Computed values

compound; symmetry; case; theory; result
Ti2V2C3(31-1) slab; C2/m, No. 12; -; PET-MAD; MLIP molecular adsorption energy of CO (MLIP-relaxed structures) -2.10 eV
Sr2Ru3O10; C2/m; -; r2SCAN+rVV10; bulk modulus 74 GPa
La2O2(O2); C2/m, No. 12; (201) surface plane; DFT-r2SCAN; surface energy γ 0.83 J/m²
Ti4MoC5; R-3m, No. 166; -; DFT-r2SCAN; bulk modulus 282 GPa